Computed values

Within LAK on r2SCAN geometries, a Ga atom (bonded to 4 O at 1.80 to 1.94 Å) in low-density amorphous structure of InGaZnO$_4$ at 4.75 grams per cubic centimetre (defect-free quenched configuration #2) (remark: such values missed their lab check; a learned potential made the glass) is found to have a quadrupole coupling C_Q of ⁷¹Ga of -19.3 MHz.